MnSe2 in No. 164 by rev-vdW-DF2 -> density 5.919 g/cm3, avg. NN distance r_NN 2.460 Å, lattice parameter a 3.482 Å, lattice parameter c 5.686 Å, average of the 3 shortest interatomic distances from the Se site 2.460 Å
NiVO3 in R-3 by r2SCAN -> density 5.428 g/cm3, avg. NN distance r_NN 1.883 Å, lattice parameter a 4.940 Å, lattice parameter c 13.69 Å, average of the 6 shortest interatomic distances from the V site 1.955 Å
ZnFe2Se4 in C2/m by PBEsol -> density 6.835 g/cm3, avg. NN distance r_NN 2.405 Å, lattice parameter a 12.69 Å, length of lattice vector b 3.586 Å, lattice parameter c 5.947 Å, lattice parameter β (conventional cell) 117.7 °
La3Rh2ZnGa2 in Imm2 by PBEsol -> density 7.736 g/cm3, avg. NN distance r_NN 2.803 Å, lattice parameter a 8.154 Å, length of lattice vector b 12.37 Å, lattice parameter c 7.046 Å
AsC2GaNb4 in No. 187 by r2SCAN -> density 7.770 g/cm3, avg. NN distance r_NN 2.337 Å, lattice parameter a 3.256 Å, lattice parameter c 12.58 Å, average of the 6 shortest interatomic distances from the Ga site 2.816 Å
PdSc5Zn4 in No. 123 by r2SCAN -> density 5.367 g/cm3, avg. NN distance r_NN 2.870 Å, lattice parameter a 3.329 Å, lattice parameter c 16.55 Å, average of the 12 shortest interatomic distances from the Zn site 3.029 Å
Tl2MgFCl3 in Immm by HSE06 -> density 5.330 g/cm3, avg. NN distance r_NN 2.579 Å, lattice parameter a 3.924 Å, length of lattice vector b 5.209 Å, lattice parameter c 17.02 Å, average of the 2 shortest interatomic distances from the Mg site 1.962 Å
Ta2W3Pb in Cmmm by r2SCAN -> density 17.62 g/cm3, avg. NN distance r_NN 2.812 Å, lattice parameter a 4.535 Å, length of lattice vector b 13.70 Å, lattice parameter c 3.398 Å, average of the 14 shortest interatomic distances from the Pb site 3.041 Å
MgS3Zn2 in No. 20 by PBEsol -> density 3.426 g/cm3, avg. NN distance r_NN 2.345 Å, lattice parameter a 5.465 Å, length of lattice vector b 16.34 Å, lattice parameter c 5.455 Å
AlBIr3 in No. 166 by r2SCAN -> density 14.94 g/cm3, avg. NN distance r_NN 2.223 Å, lattice parameter a 5.471 Å, lattice parameter c 15.80 Å, average of the 10 shortest interatomic distances from the Al site 2.784 Å
ordered KInS1.5Te0.5 in No. 5 by PBEsol -> density 3.534 g/cm3, avg. NN distance r_NN 2.656 Å, lattice parameter a 11.55 Å, length of lattice vector b 7.241 Å, lattice parameter c 7.427 Å, lattice parameter β (conventional cell) 126.5 °
CoPd in No. 129 by PBEsol -> density 10.90 g/cm3, avg. NN distance r_NN 2.504 Å, lattice parameter a 2.644 Å, lattice parameter c 7.206 Å, average of the 12 shortest interatomic distances from the Pd site 2.679 Å
SeTeZr in No. 1, 54% unlike-species pairs, P1 ordering by PBEsol -> density 7.070 g/cm3, avg. NN distance r_NN 2.796 Å, lattice parameter a 5.646 Å, length of lattice vector b 7.399 Å, lattice parameter c 7.434 Å
ordered Mn2Ga0.5Al0.5N in No. 187 by PBEsol -> density 6.853 g/cm3, avg. NN distance r_NN 2.096 Å, lattice parameter a 2.791 Å, lattice parameter c 12.38 Å, average of the 3 shortest interatomic distances from the Mn site 1.932 Å
NTi8 in No. 136 by PBEsol -> density 4.792 g/cm3, avg. NN distance r_NN 2.363 Å, lattice parameter a 9.579 Å, lattice parameter c 2.998 Å, average Ti-site bond length (first coordination sphere) 2.685 Å
B3 MgTe by PBEsol -> density 3.785 g/cm3, avg. NN distance r_NN 2.787 Å, lattice parameter a 6.436 Å, average of the 4 shortest interatomic distances from the Mg site 2.787 Å [experiment: a = 6.42 Å (zincblende); MgTe (hexagonal, P63mc): density = 3.86 g/cm³]